DD-PBE0 on HSE06 geometries run on h-BN (P63/mmc), O on N's site, at the measured lattice, charge 0, spin 1/2, about Cs symmetry, nucleus: B with 2 N at 1.47 Å and 1 O at 1.61 Å, with the most spin finished: isotropic ¹¹B hyperfine coupling constant = 344 MHz, ¹¹B anisotropic hyperfine constant b (A∥ = a + 2b) = 36.2 MHz, e²qQ/h for ¹¹B = 2.72 MHz, net unpaired spin inside the atomic Voronoi polyhedron = 0.614 electrons